Computed values

Crystal & Symmetry & Case & Theory & Principal ¹⁴N hyperfine value (smallest in size) [MHz] & Principal ¹⁴N hyperfine value (middle in size) [MHz] & Principal ¹⁴N hyperfine value (largest in size) [MHz] & Core-polarization part of the isotropic ¹⁴N hyperfine coupling [MHz] \\
\hline
β-Si3N4 & P63/m & Ge on Si's site next to a vacancy of N, charge 0, spin 1/2, on the N site with 3 Si at a mean 1.73 Å, about Cs symmetry, nucleus: N with 3 Si at 1.73 to 1.75 Å, 3.69 Å from the atom with the most spin, mean of 2 alike & hybrid DFT (HSE06) & 7.33 & 7.45 & 10.1 & -0.57 \\